Computed values

With GFN1-xTB (tight binding), we obtain for GaAl2PAs2 in P3m1 (+2% biaxial strain in the (0001) plane) an average volume per atom of 22.7 Å^3/atom.

Calculations on cubic H$_6$MgTl$_2$Zn in Fm$\bar{3}$m with PBEsol yield an a of 7.813 Å, a density of 7.027 g cm⁻³, a mean nearest-neighbor separation of 2.054 Å, a shortest bond length from Tl to its first coordination sphere of 2.764 Å and a longest Tl–X distance (X = first-shell neighbor) of 2.764 Å.